Relaxed structures from a DFT study of these cases:
- tetrakis(dimethylamido)hafnium adsorbed on a full inhibitor layer of aniline (bound by aniline → C6H6N* + ½ H2; 3.0 per nm²) on bare Rh(111)
- the reaction [C6H5N]H* + Hf(NMe2)4 → [C6H5N]Hf(NMe2)3* + HNMe2 (Hf(NMe2)4 = tetrakis(dimethylamido)hafnium) at a full inhibitor layer of aniline (bound by aniline → C6H6N* + ½ H2; 3.0 per nm²) on bare Rh(111)
- the reaction Hf(NMe2)4 → C8H23HfN4* + H* (by C-H scission; Hf(NMe2)4 = tetrakis(dimethylamido)hafnium) at a full inhibitor layer of aniline (bound by aniline → C6H6N* + ½ H2; 3.0 per nm²) on bare Rh(111)
- the reaction Hf(NMe2)4 → Hf(NMe2)3* + NMe2* (Hf(NMe2)4 = tetrakis(dimethylamido)hafnium) at a full inhibitor layer of aniline (bound by aniline → C6H6N* + ½ H2; 3.0 per nm²) on bare Rh(111)
- tetrakis(dimethylamido)hafnium adsorbed on a full inhibitor layer of aniline (bound by aniline → C6H6N* + ½ H2; 3.0 per nm²), less one molecule per cell, on bare Rh(111)
- the reaction Hf(NMe2)4 → C8H23HfN4* + H* (by C-H scission; Hf(NMe2)4 = tetrakis(dimethylamido)hafnium) at a full inhibitor layer of aniline (bound by aniline → C6H6N* + ½ H2; 3.0 per nm²), less one molecule per cell, on bare Rh(111)

They can include metastable forms and reference structures, such as a clean host or a free molecule. Learned potentials proposed many of the starting structures, and made any amorphous part.

A slab (C26H42HfN7Rh64, net moment 7.3 μB), relaxed in r2SCAN+rVV10 with the first 32 atoms held:
140
Lattice="10.7142 0 0 -5.3571 9.2788 0 0 0 30" pbc="T T F"
Rh 0 1.546 6
Rh 2.679 1.546 6
Rh 5.357 1.546 6
Rh 8.036 1.546 6
Rh -1.339 3.866 6
Rh 1.339 3.866 6
Rh 4.018 3.866 6
Rh 6.696 3.866 6
Rh -2.679 6.186 6
Rh 0 6.186 6
Rh 2.679 6.186 6
Rh 5.357 6.186 6
Rh -4.018 8.506 6
Rh -1.339 8.506 6
Rh 1.339 8.506 6
Rh 4.018 8.506 6
Rh 1.339 0.773 8.187
Rh 4.018 0.773 8.187
Rh 6.696 0.773 8.187
Rh 9.375 0.773 8.187
Rh 0 3.093 8.187
Rh 2.679 3.093 8.187
Rh 5.357 3.093 8.187
Rh 8.036 3.093 8.187
Rh -1.339 5.413 8.187
Rh 1.339 5.413 8.187
Rh 4.018 5.413 8.187
Rh 6.696 5.413 8.187
Rh -2.679 7.732 8.187
Rh 0 7.732 8.187
Rh 2.679 7.732 8.187
Rh 5.357 7.732 8.187
Rh -0.003 0.004 10.309
Rh 2.693 0.006 10.315
Rh 1.334 2.347 10.33
Rh 4.021 2.333 10.325
Rh 6.706 2.308 10.323
Rh 9.35 2.314 10.34
Rh 5.334 4.637 10.322
Rh 6.689 6.969 10.332
Rh 8.055 0.008 10.403
Rh -0.02 4.644 10.4
Rh 2.656 4.647 10.371
Rh -2.68 4.655 10.355
Rh -1.34 6.954 10.369
Rh 1.338 6.963 10.398
Rh 4 6.957 10.358
Rh 0.003 9.26 10.365
Rh 0.006 1.558 12.407
Rh 2.696 1.568 12.423
Rh 5.347 1.56 12.443
Rh 6.649 3.851 12.42
Rh 5.356 6.15 12.426
Rh -0.02 6.172 12.498
Rh -3.983 8.589 12.487
Rh -1.384 3.809 12.576
Rh -2.722 6.173 12.634
Rh 1.357 8.528 12.551
Rh 4.156 8.476 12.572
Rh 4.02 3.818 12.655
Rh 1.282 3.851 12.685
Rh 2.672 6.193 12.67
Rh -1.302 8.518 12.671
Rh 8.011 1.527 12.902
N 8.685 2.891 14.327
N 7.416 0.058 14.363
C -4.374 8.111 14.507
H 2.877 8.753 14.531
C -3.473 9.229 14.525
H -0.296 1.767 14.608
C 3.24 3.341 14.636
H 7.017 4.133 14.611
C 3.577 5.783 14.629
C -3.777 6.771 14.56
N 4.963 8.329 14.613
C -2.044 9.062 14.635
C 4.127 4.449 14.677
C 2.161 5.999 14.717
C -2.352 6.612 14.665
C -1.474 7.766 14.68
H 1.482 0.909 14.829
C 1.804 3.558 14.77
H 10.214 0.005 14.938
H 5.507 1.805 14.898
H 4.203 6.62 14.916
H 3.592 2.374 14.962
H 6.309 5.986 14.966
H 3.876 0.595 15.057
H 5.125 4.316 15.082
C 1.33 4.869 15.06
H -1.96 5.71 15.106
H 1.814 6.947 15.113
H -0.481 7.673 15.112
C -1.106 2.206 15.2
C 7.735 3.555 15.203
H 1.268 2.752 15.251
C 6.826 0.29 15.599
C 5.815 1.239 15.78
H 9.094 1.434 15.78
H 7.199 2.834 15.82
H -0.659 2.92 15.897
H 8.267 4.223 15.892
N 0.286 5.068 15.922
H -0.005 6.044 15.886
H 2.772 8.199 16.638
C 1.946 8.897 16.745
C 5.278 1.488 17.032
H 4.51 2.247 17.134
H -0.084 0.509 17.404
H 2.912 5.073 17.454
H 2.298 1.214 17.576
H -2.745 6.473 17.6
Hf 0.094 4.316 17.886
H 9.372 1.593 18.012
C 1.397 9.143 17.994
N 0.619 2.369 18.141
H -1.06 6.776 18.056
C 5.731 0.796 18.152
C -0.314 1.26 18.177
H 6.96 4.248 18.15
C 1.975 1.914 18.362
H 2.67 2.757 18.369
C -1.98 6.255 18.36
H 3.122 6.553 18.389
N -1.753 4.823 18.504
C 2.812 5.499 18.46
C 7.765 4.111 18.889
H 1.784 8.61 18.856
H 7.957 3.04 18.972
N 1.456 5.372 18.951
H 5.311 0.997 19.131
H 3.536 4.987 19.115
H -0.284 0.748 19.15
H 2.075 1.392 19.326
H -2.299 6.709 19.309
H 7.385 4.463 19.859
C 1.281 5.956 20.261
H 1.556 7.022 20.276
H 0.239 5.874 20.581
H 1.906 5.452 21.014

A slab (C18H18N3Rh64, net moment 6.6 μB), relaxed in r2SCAN+rVV10 with the first 32 atoms held:
103
Lattice="10.7142 0 0 -5.3571 9.2788 0 0 0 27.5" pbc="T T F"
Rh 0 1.546 6
Rh 2.679 1.546 6
Rh 5.357 1.546 6
Rh 8.036 1.546 6
Rh -1.339 3.866 6
Rh 1.339 3.866 6
Rh 4.018 3.866 6
Rh 6.696 3.866 6
Rh -2.679 6.186 6
Rh 0 6.186 6
Rh 2.679 6.186 6
Rh 5.357 6.186 6
Rh -4.018 8.506 6
Rh -1.339 8.506 6
Rh 1.339 8.506 6
Rh 4.018 8.506 6
Rh 1.339 0.773 8.187
Rh 4.018 0.773 8.187
Rh 6.696 0.773 8.187
Rh 9.375 0.773 8.187
Rh 0 3.093 8.187
Rh 2.679 3.093 8.187
Rh 5.357 3.093 8.187
Rh 8.036 3.093 8.187
Rh -1.339 5.413 8.187
Rh 1.339 5.413 8.187
Rh 4.018 5.413 8.187
Rh 6.696 5.413 8.187
Rh -2.679 7.732 8.187
Rh 0 7.732 8.187
Rh 2.679 7.732 8.187
Rh 5.357 7.732 8.187
Rh 2.679 0.003 10.331
Rh 1.328 2.325 10.315
Rh 4.022 2.336 10.333
Rh 6.689 2.322 10.339
Rh -0.002 4.644 10.342
Rh 8.024 4.652 10.344
Rh 6.69 6.952 10.343
Rh 5.349 9.265 10.326
Rh 9.337 2.305 10.355
Rh 5.326 4.648 10.377
Rh 2.668 4.658 10.359
Rh 4.008 6.94 10.414
Rh -1.334 6.964 10.351
Rh 1.342 6.975 10.389
Rh -0.007 9.273 10.366
Rh 2.688 9.26 10.362
Rh -0.03 1.566 12.441
Rh 2.692 1.562 12.429
Rh 5.317 1.572 12.458
Rh -1.376 3.823 12.475
Rh 1.283 3.829 12.507
Rh 6.694 3.842 12.477
Rh 0 6.203 12.478
Rh -3.991 8.575 12.508
Rh 8.015 1.521 12.629
Rh -2.617 6.139 12.588
Rh 5.423 6.181 12.572
Rh -1.358 8.52 12.596
Rh 4.109 8.5 12.559
Rh 1.342 8.55 12.577
Rh 3.991 3.891 12.651
Rh 2.617 6.201 12.728
N 7.4 0.349 14.258
C 6.03 8.079 14.546
H 2.841 9.058 14.542
C 2.898 3.314 14.575
C 1.449 3.47 14.569
C -3.253 6.037 14.631
C 6.127 6.617 14.565
C -2.086 6.848 14.619
C -2.152 8.293 14.607
N 4.757 8.626 14.599
C -3.487 8.881 14.58
H 5.682 2.378 14.71
C 3.744 4.453 14.706
C 3.134 5.783 14.74
H 10.2 0.348 14.801
H 3.297 2.341 14.847
C 1.715 5.927 14.761
H 1.766 0.635 14.902
H 0.883 2.603 14.908
H -1.154 6.393 14.916
H 7.552 5.022 15.013
C 0.93 4.726 15.118
H 3.71 6.625 15.102
H 1.314 6.869 15.128
H -1.374 8.832 15.15
H 4.721 4.326 15.161
H 5.405 6.138 15.212
C 6.671 0.618 15.427
C 5.774 1.681 15.546
N -0.053 4.689 15.95
H -0.257 5.621 16.312
H 2.268 8.28 16.48
C 1.523 9.067 16.542
C 5.07 1.874 16.73
H 4.39 2.713 16.822
C 0.807 9.257 17.713
C 5.245 1.018 17.811
H 0.979 8.599 18.556
H 4.691 1.177 18.727

A slab (C26H42HfN7Rh64, net moment 6.7 μB), relaxed in r2SCAN+rVV10 with the first 32 atoms held:
140
Lattice="10.7142 0 0 -5.3571 9.2788 0 0 0 30" pbc="T T F"
Rh 0 1.546 6
Rh 2.679 1.546 6
Rh 5.357 1.546 6
Rh 8.036 1.546 6
Rh -1.339 3.866 6
Rh 1.339 3.866 6
Rh 4.018 3.866 6
Rh 6.696 3.866 6
Rh -2.679 6.186 6
Rh 0 6.186 6
Rh 2.679 6.186 6
Rh 5.357 6.186 6
Rh -4.018 8.506 6
Rh -1.339 8.506 6
Rh 1.339 8.506 6
Rh 4.018 8.506 6
Rh 1.339 0.773 8.187
Rh 4.018 0.773 8.187
Rh 6.696 0.773 8.187
Rh 9.375 0.773 8.187
Rh 0 3.093 8.187
Rh 2.679 3.093 8.187
Rh 5.357 3.093 8.187
Rh 8.036 3.093 8.187
Rh -1.339 5.413 8.187
Rh 1.339 5.413 8.187
Rh 4.018 5.413 8.187
Rh 6.696 5.413 8.187
Rh -2.679 7.732 8.187
Rh 0 7.732 8.187
Rh 2.679 7.732 8.187
Rh 5.357 7.732 8.187
Rh 2.68 0.007 10.342
Rh 1.329 2.337 10.321
Rh 4.019 2.333 10.331
Rh 6.688 2.318 10.337
Rh 9.345 2.309 10.341
Rh -0.005 4.655 10.342
Rh 8.021 4.654 10.343
Rh 6.691 6.955 10.342
Rh 5.352 9.271 10.325
Rh 5.328 4.641 10.376
Rh 2.662 4.656 10.366
Rh 4.021 6.947 10.388
Rh -1.341 6.966 10.357
Rh 1.346 6.978 10.398
Rh -0.008 9.273 10.37
Rh 2.684 9.26 10.357
Rh -0.031 1.573 12.429
Rh 2.68 1.574 12.434
Rh 5.314 1.571 12.463
Rh -1.389 3.825 12.461
Rh 6.689 3.836 12.479
Rh 0.006 6.224 12.488
Rh -4.006 8.577 12.504
Rh 8.036 1.511 12.581
Rh 1.252 3.88 12.609
Rh -2.63 6.129 12.621
Rh 2.686 6.2 12.598
Rh 5.403 6.185 12.561
Rh -1.371 8.511 12.602
Rh 1.337 8.549 12.613
Rh 4.089 8.504 12.569
Rh 3.995 3.868 12.661
N 7.361 0.455 14.222
C 1.608 3.175 14.566
C 3.055 3.228 14.637
C 6.009 6.62 14.564
C 5.946 8.079 14.552
C -2.237 8.208 14.592
N 4.687 8.65 14.607
C -3.549 8.836 14.577
H 2.729 9.148 14.648
C 0.831 4.375 14.653
C 3.695 4.497 14.673
C 2.903 5.747 14.668
C -3.387 6.003 14.65
C -2.186 6.763 14.666
H 10.151 0.374 14.789
H 1.104 2.249 14.818
H 1.759 0.586 14.913
H 3.593 2.362 15.014
H 7.579 2.963 14.999
H -0.203 4.263 14.966
H 7.364 4.987 15.025
H -1.27 6.318 15.047
H 4.683 4.51 15.115
H 3.391 6.609 15.121
H -1.459 8.763 15.098
C 6.601 1.087 15.245
C 1.521 5.578 15.163
H 5.245 6.179 15.19
C 6.826 2.429 15.571
H 0.262 8.562 15.803
C 5.695 0.348 16.004
N 1.018 6.305 16.097
H -0.766 2.482 16.331
C 6.144 3.021 16.626
H 6.35 4.053 16.895
C 4.961 0.967 17.01
H 1.489 1.863 17.055
H -1.585 3.832 17.145
H 2.542 8.323 17.242
C 5.19 2.299 17.334
C -0.857 3.03 17.291
H 4.194 0.415 17.547
H -1.544 7.476 17.457
H 3.818 5.997 17.589
N 0.409 3.557 17.744
H -1.29 2.312 18.01
C 1.334 2.471 17.966
Hf 0.749 5.615 17.987
H -2.975 6.588 17.963
H 4.622 2.765 18.129
H 0.336 8.455 18.224
H 2.305 2.855 18.277
C -1.995 6.958 18.311
C 2.342 8.56 18.288
H 7.676 0.37 18.416
H 4.474 4.701 18.608
C 3.827 5.591 18.606
H 0.97 1.771 18.738
N 1.072 7.94 18.701
N -1.146 5.884 18.767
H 3.142 8.15 18.902
N 2.488 5.288 19.056
H -2.206 7.711 19.095
H 4.326 6.33 19.255
H 7.945 4.685 19.401
C -1.801 5.07 19.762
H -1.18 4.21 20.019
C 0.859 8.114 20.143
H 3.072 3.732 20.378
C 2.497 4.675 20.363
H -0.113 7.707 20.419
H 0.916 9.169 20.439
H 1.479 4.437 20.687
H -2.007 5.627 20.691
H 1.631 7.56 20.678
H 2.948 5.329 21.128

A slab (C24H35HfN6Rh64, net moment 6.7 μB), relaxed in r2SCAN+rVV10 with the first 32 atoms held:
130
Lattice="10.7142 0 0 -5.3571 9.2788 0 0 0 30" pbc="T T F"
Rh 0 1.546 6
Rh 2.679 1.546 6
Rh 5.357 1.546 6
Rh 8.036 1.546 6
Rh -1.339 3.866 6
Rh 1.339 3.866 6
Rh 4.018 3.866 6
Rh 6.696 3.866 6
Rh -2.679 6.186 6
Rh 0 6.186 6
Rh 2.679 6.186 6
Rh 5.357 6.186 6
Rh -4.018 8.506 6
Rh -1.339 8.506 6
Rh 1.339 8.506 6
Rh 4.018 8.506 6
Rh 1.339 0.773 8.187
Rh 4.018 0.773 8.187
Rh 6.696 0.773 8.187
Rh 9.375 0.773 8.187
Rh 0 3.093 8.187
Rh 2.679 3.093 8.187
Rh 5.357 3.093 8.187
Rh 8.036 3.093 8.187
Rh -1.339 5.413 8.187
Rh 1.339 5.413 8.187
Rh 4.018 5.413 8.187
Rh 6.696 5.413 8.187
Rh -2.679 7.732 8.187
Rh 0 7.732 8.187
Rh 2.679 7.732 8.187
Rh 5.357 7.732 8.187
Rh 2.684 0.007 10.339
Rh 1.329 2.334 10.32
Rh 4.019 2.336 10.333
Rh 6.689 2.319 10.34
Rh 9.341 2.305 10.346
Rh -0.004 4.653 10.343
Rh 8.022 4.651 10.337
Rh 6.692 6.956 10.34
Rh 5.357 9.271 10.323
Rh 5.326 4.641 10.376
Rh 2.661 4.656 10.366
Rh 4.023 6.949 10.387
Rh -1.339 6.965 10.354
Rh 1.349 6.981 10.401
Rh -0.007 9.274 10.368
Rh 2.685 9.263 10.364
Rh -0.031 1.567 12.427
Rh 2.681 1.572 12.431
Rh 5.311 1.568 12.458
Rh -1.393 3.823 12.461
Rh 6.689 3.838 12.474
Rh 0.003 6.219 12.485
Rh -3.987 8.573 12.512
Rh 8.021 1.517 12.617
Rh 1.252 3.867 12.606
Rh -2.635 6.13 12.599
Rh 2.682 6.207 12.596
Rh 5.4 6.191 12.558
Rh -1.358 8.508 12.609
Rh 4.104 8.508 12.563
Rh 1.33 8.551 12.611
Rh 3.986 3.876 12.675
N 7.408 0.41 14.273
C 6.019 8.103 14.542
H 2.811 9.061 14.543
C 1.606 3.176 14.582
C 0.808 4.36 14.632
C -3.397 5.979 14.63
C 6.024 6.642 14.554
C -2.174 6.704 14.644
C -2.152 8.155 14.61
N 4.766 8.693 14.59
C -3.449 8.825 14.586
H 5.923 2.636 14.674
C 3.049 3.262 14.652
C 3.658 4.546 14.682
C 2.845 5.783 14.677
H 10.226 0.416 14.774
H 1.123 2.239 14.839
H 1.886 0.578 14.918
H -0.232 4.234 14.915
H 3.598 2.406 15.03
H 7.32 4.95 14.985
H -1.265 6.221 14.988
H 4.649 4.594 15.118
C 1.44 5.61 15.105
H 3.322 6.648 15.136
H 5.241 6.24 15.184
H -1.341 8.642 15.156
C 6.861 0.881 15.48
C 6.112 2.057 15.581
N 0.832 6.38 15.932
H -0.937 2.652 16.355
H -1.908 4.124 16.495
H 2.368 8.531 16.586
C 7.157 0.173 16.657
C 5.669 2.507 16.821
H 5.099 3.427 16.888
C -1.346 3.382 17.076
H -2.715 8.736 17.317
H 6.795 6.585 17.441
H 8.64 2.845 17.699
Hf -0.079 6.025 17.7
H -1.022 8.809 17.822
C 6.719 0.631 17.888
H 0.982 2.337 17.896
N -0.309 4.013 17.868
H 2.953 6.236 17.89
C 5.971 1.802 17.981
N -1.905 6.903 18
C -1.989 8.348 18.049
H 7.593 5.202 18.217
C -3.196 6.292 18.22
C 0.479 3.036 18.585
H 6.958 0.063 18.779
H 5.631 2.162 18.945
C 2.715 6.56 18.906
H 3.15 7.563 19.045
H -2.304 8.708 19.041
N 1.283 6.556 19.12
H 1.244 3.531 19.186
H -3.627 6.594 19.187
H -0.145 2.428 19.257
H 3.232 5.888 19.608
C 0.937 6.984 20.458
H -0.148 6.991 20.593
H 1.308 7.999 20.675
H 1.367 6.319 21.222

A slab (C20H36HfN6Rh64, net moment 6.5 μB), relaxed in r2SCAN+rVV10 with the first 32 atoms held:
127
Lattice="10.7142 0 0 -5.3571 9.2788 0 0 0 27.5" pbc="T T F"
Rh 0 1.546 6
Rh 2.679 1.546 6
Rh 5.357 1.546 6
Rh 8.036 1.546 6
Rh -1.339 3.866 6
Rh 1.339 3.866 6
Rh 4.018 3.866 6
Rh 6.696 3.866 6
Rh -2.679 6.186 6
Rh 0 6.186 6
Rh 2.679 6.186 6
Rh 5.357 6.186 6
Rh -4.018 8.506 6
Rh -1.339 8.506 6
Rh 1.339 8.506 6
Rh 4.018 8.506 6
Rh 1.339 0.773 8.187
Rh 4.018 0.773 8.187
Rh 6.696 0.773 8.187
Rh 9.375 0.773 8.187
Rh 0 3.093 8.187
Rh 2.679 3.093 8.187
Rh 5.357 3.093 8.187
Rh 8.036 3.093 8.187
Rh -1.339 5.413 8.187
Rh 1.339 5.413 8.187
Rh 4.018 5.413 8.187
Rh 6.696 5.413 8.187
Rh -2.679 7.732 8.187
Rh 0 7.732 8.187
Rh 2.679 7.732 8.187
Rh 5.357 7.732 8.187
Rh 2.686 0 10.341
Rh 1.34 2.328 10.321
Rh 4.015 2.337 10.34
Rh 6.681 2.33 10.334
Rh 9.363 2.327 10.313
Rh -2.684 4.658 10.339
Rh 6.694 6.957 10.345
Rh 5.358 9.274 10.325
Rh 2.665 4.641 10.362
Rh 5.328 4.645 10.373
Rh 0.005 4.661 10.367
Rh -1.335 6.953 10.391
Rh 1.351 6.95 10.356
Rh 4.026 6.962 10.395
Rh -0.012 9.267 10.351
Rh 2.691 9.267 10.368
Rh -0.049 1.568 12.415
Rh 2.691 1.554 12.438
Rh 5.35 1.537 12.479
Rh 8.014 1.563 12.507
Rh -1.38 3.849 12.457
Rh 6.686 3.838 12.469
Rh 2.719 6.182 12.539
Rh 1.341 8.54 12.468
Rh -4.026 8.57 12.511
Rh 1.261 3.809 12.631
Rh -2.658 6.132 12.623
Rh 5.378 6.216 12.551
Rh 0.036 6.256 12.609
Rh -1.368 8.506 12.613
Rh 4.02 3.844 12.702
Rh 4.007 8.559 12.665
H 7.645 1.709 14.372
C 5.964 8.162 14.548
C 1.719 3.101 14.649
C 1.455 5.576 14.649
C 2.888 5.729 14.622
C 7.13 5.975 14.647
C 5.886 6.707 14.558
C -2.221 8.074 14.607
C -3.472 8.816 14.563
H 10.298 0.549 14.699
C 3.161 3.229 14.69
C 0.887 4.249 14.662
C 3.731 4.53 14.717
C -2.329 6.626 14.691
N 0.575 6.6 14.674
H 1.084 7.487 14.733
N 4.737 8.822 14.706
H 1.92 0.566 14.891
H 1.26 2.174 14.972
H -0.153 4.162 14.964
H 7.077 4.943 14.984
H 3.741 2.391 15.064
H -1.466 6.104 15.072
H 3.265 6.651 15.057
H 4.708 4.615 15.173
H 5.073 6.356 15.172
H -1.398 8.525 15.162
H 5.813 0.341 15.302
C 7.943 1.854 15.478
H 9.002 2.132 15.481
H 7.342 2.733 15.772
N 7.663 0.695 16.228
C 6.248 0.442 16.314
H 5.711 1.27 16.809
H 0.688 8.806 16.876
Hf 3.942 9.035 17.107
H 2.36 1.206 17.155
H -3.567 8.816 17.193
N 0.256 0.983 17.273
H 2.893 5.289 17.298
H 5.377 5.35 17.314
H 0.719 3.047 17.389
N 4.093 7.027 17.485
C 1.596 0.538 17.589
H -0.988 2.652 17.639
H 2.001 6.794 17.555
H 6.194 6.895 17.566
C 0.032 2.306 17.83
C 2.915 6.255 17.826
C 5.304 6.319 17.834
H 7.43 1.893 18.434
H 1.78 0.514 18.675
H 0.183 2.326 18.92
H 2.866 6.04 18.904
H 5.357 6.101 18.913
N 8.475 0.148 18.966
C 7.677 1.303 19.318
H 6.732 1.009 19.802
H 4.063 7.817 19.937
H 8.201 1.963 20.028
C 3.437 8.68 20.166
H 2.529 8.315 20.673
H 9.334 0.022 20.898

A slab (C20H36HfN6Rh64, net moment 6.2 μB), relaxed in r2SCAN+rVV10 with the first 32 atoms held:
127
Lattice="10.7142 0 0 -5.3571 9.2788 0 0 0 27.5" pbc="T T F"
Rh 0 1.546 6
Rh 2.679 1.546 6
Rh 5.357 1.546 6
Rh 8.036 1.546 6
Rh -1.339 3.866 6
Rh 1.339 3.866 6
Rh 4.018 3.866 6
Rh 6.696 3.866 6
Rh -2.679 6.186 6
Rh 0 6.186 6
Rh 2.679 6.186 6
Rh 5.357 6.186 6
Rh -4.018 8.506 6
Rh -1.339 8.506 6
Rh 1.339 8.506 6
Rh 4.018 8.506 6
Rh 1.339 0.773 8.187
Rh 4.018 0.773 8.187
Rh 6.696 0.773 8.187
Rh 9.375 0.773 8.187
Rh 0 3.093 8.187
Rh 2.679 3.093 8.187
Rh 5.357 3.093 8.187
Rh 8.036 3.093 8.187
Rh -1.339 5.413 8.187
Rh 1.339 5.413 8.187
Rh 4.018 5.413 8.187
Rh 6.696 5.413 8.187
Rh -2.679 7.732 8.187
Rh 0 7.732 8.187
Rh 2.679 7.732 8.187
Rh 5.357 7.732 8.187
Rh 2.698 0.013 10.312
Rh -1.333 2.325 10.342
Rh 4.004 2.349 10.343
Rh 6.688 2.333 10.329
Rh 6.696 6.949 10.335
Rh -0.017 9.273 10.346
Rh 2.677 9.274 10.333
Rh 5.355 9.276 10.297
Rh 1.319 2.32 10.365
Rh 2.659 4.64 10.369
Rh 5.328 4.648 10.379
Rh -2.682 4.654 10.357
Rh 0.001 4.65 10.376
Rh -1.338 6.947 10.391
Rh 1.34 6.947 10.358
Rh 4.02 6.954 10.386
Rh 2.712 1.56 12.435
Rh -3.967 8.539 12.431
Rh 5.359 1.556 12.479
Rh 7.99 1.573 12.479
Rh -1.386 3.845 12.484
Rh 6.683 3.838 12.486
Rh 2.7 6.207 12.542
Rh 3.987 8.546 12.534
Rh 1.329 8.554 12.465
Rh -0.054 1.477 12.586
Rh 1.261 3.792 12.642
Rh -2.679 6.142 12.641
Rh 0.015 6.243 12.606
Rh 5.365 6.253 12.578
Rh -1.339 8.508 12.604
Rh 4.018 3.876 12.727
N 10.305 0.086 14.195
C -4.663 8.469 14.389
C 5.803 7.03 14.545
C -3.32 8.967 14.478
C 2.827 5.838 14.636
C -2.161 8.11 14.608
H 2.187 0.736 14.696
C 1.79 3.163 14.67
C 3.226 3.36 14.724
C 0.899 4.262 14.673
C 3.734 4.687 14.728
C 1.4 5.614 14.653
C 6.967 6.18 14.686
N 0.471 6.591 14.677
C -2.421 6.68 14.705
H 0.933 7.502 14.715
H 7.247 0.272 14.88
H 9.716 0.276 15.015
H 1.366 2.215 14.97
H 8.71 2.353 14.988
H -0.138 4.13 14.966
H 3.84 2.554 15.117
H 6.809 5.17 15.052
H -1.632 6.071 15.118
H 3.142 6.782 15.073
H 4.936 6.783 15.145
H 4.712 4.841 15.163
H -1.31 8.496 15.171
C 7.14 0.413 15.978
H 6.261 1.062 16.119
C 8.581 2.326 16.089
H 7.738 3 16.315
H 1.556 8.713 16.419
H -1.23 2.735 16.55
N 8.33 0.984 16.571
H -4.538 9.255 16.894
H 1.588 1.537 17.198
H 5.099 5.722 17.295
H 2.613 5.772 17.337
C 1.209 0.628 17.69
H 5.998 7.067 18.008
H 2.07 0.104 18.133
C 5.093 6.464 18.108
N 3.905 7.291 18.069
Hf 9.131 0.055 18.217
C 2.704 6.482 18.172
H 1.805 7.108 18.171
N 0.183 0.93 18.668
H 6.877 2.118 18.776
H 2.693 5.895 19.104
H 5.165 5.901 19.052
H 0.985 2.78 19.291
N 7.801 0.47 19.689
H 5.777 1.09 19.711
C 6.794 1.51 19.68
C 0.65 1.817 19.706
H 1.501 1.388 20.255
H -0.15 2.016 20.421
H 6.894 2.178 20.547
H 3.093 8.112 20.84
H 1.352 8.424 20.933
C 2.34 8.905 20.863
H 7.847 0.201 21.788

A slab (C20H36HfN6Rh64, net moment 7 μB), relaxed in r2SCAN+rVV10 with the first 32 atoms held:
127
Lattice="10.7142 0 0 -5.3571 9.2788 0 0 0 27.5" pbc="T T F"
Rh 0 1.546 6
Rh 2.679 1.546 6
Rh 5.357 1.546 6
Rh 8.036 1.546 6
Rh -1.339 3.866 6
Rh 1.339 3.866 6
Rh 4.018 3.866 6
Rh 6.696 3.866 6
Rh -2.679 6.186 6
Rh 0 6.186 6
Rh 2.679 6.186 6
Rh 5.357 6.186 6
Rh -4.018 8.506 6
Rh -1.339 8.506 6
Rh 1.339 8.506 6
Rh 4.018 8.506 6
Rh 1.339 0.773 8.187
Rh 4.018 0.773 8.187
Rh 6.696 0.773 8.187
Rh 9.375 0.773 8.187
Rh 0 3.093 8.187
Rh 2.679 3.093 8.187
Rh 5.357 3.093 8.187
Rh 8.036 3.093 8.187
Rh -1.339 5.413 8.187
Rh 1.339 5.413 8.187
Rh 4.018 5.413 8.187
Rh 6.696 5.413 8.187
Rh -2.679 7.732 8.187
Rh 0 7.732 8.187
Rh 2.679 7.732 8.187
Rh 5.357 7.732 8.187
Rh 2.685 0.002 10.335
Rh 10.711 0.002 10.317
Rh 1.336 2.333 10.319
Rh 4.017 2.337 10.347
Rh 9.351 2.323 10.317
Rh -2.681 4.657 10.329
Rh 6.691 6.957 10.343
Rh -0.008 9.266 10.34
Rh 8.046 0 10.363
Rh 6.69 2.324 10.351
Rh 2.669 4.64 10.367
Rh 5.331 4.64 10.379
Rh 0.003 4.659 10.366
Rh -1.336 6.952 10.386
Rh 1.356 6.954 10.358
Rh 4.025 6.965 10.398
Rh -0.047 1.576 12.409
Rh 2.671 1.556 12.434
Rh -1.385 3.858 12.446
Rh 5.348 1.505 12.494
Rh 6.714 3.856 12.48
Rh 2.711 6.189 12.548
Rh -4.031 8.572 12.501
Rh 1.345 8.551 12.454
Rh 1.25 3.825 12.633
Rh -2.669 6.143 12.623
Rh 5.369 6.23 12.555
Rh 0.028 6.274 12.605
Rh -1.383 8.511 12.598
Rh 4.005 8.562 12.622
Rh 8.022 1.566 12.683
Rh 3.975 3.862 12.775
H 5.435 3.055 13.455
C 5.951 8.191 14.53
H 10.325 0.594 14.596
C 0.811 4.315 14.648
C 2.827 5.778 14.647
C 5.859 6.739 14.563
C -2.236 8.095 14.6
C -3.484 8.843 14.55
C 1.629 3.159 14.674
C 3.065 3.281 14.745
C 1.393 5.639 14.652
C 7.101 6.003 14.654
C -2.355 6.648 14.69
N 0.526 6.672 14.669
H 1.046 7.553 14.725
N 4.731 8.875 14.657
H 5.652 0.604 14.793
C 8.044 1.911 14.797
C 3.652 4.575 14.777
H 1.909 0.597 14.868
H 7.453 2.836 14.887
H -0.237 4.242 14.926
H 9.109 2.131 14.965
H 1.16 2.235 14.995
H 7.044 4.977 15.007
H 3.632 2.436 15.122
H -1.497 6.123 15.08
H 3.206 6.701 15.079
H 5.042 6.394 15.176
H -1.412 8.54 15.157
H 4.621 4.656 15.251
N 7.579 0.875 15.594
C 6.149 0.83 15.759
H 5.749 1.797 16.103
H 5.871 0.067 16.49
Hf 9.075 0.012 16.833
N 0.076 1.138 17.166
H 2.193 1.23 17.165
H -3.838 8.878 17.181
H -1.035 2.923 17.341
H 2.417 5.689 17.285
H 0.718 3.145 17.353
H 1.607 7.255 17.43
H 4.874 5.587 17.462
N 3.711 7.355 17.471
C 1.365 0.613 17.559
H 7.342 2.516 17.569
C -0.096 2.481 17.687
H 5.791 7.085 17.662
C 2.468 6.674 17.773
C 4.852 6.589 17.92
N 8.008 0.73 18.462
C 7.323 2.002 18.532
H 1.488 0.588 18.654
H 6.267 1.883 18.828
H -0.11 2.501 18.788
H 2.35 6.511 18.855
H 4.84 6.44 19.011
H 7.784 2.673 19.274
C 8.006 0.111 19.772
H 3.206 8.453 19.763
H 1.626 9.176 20.122
H 8.466 0.767 20.528
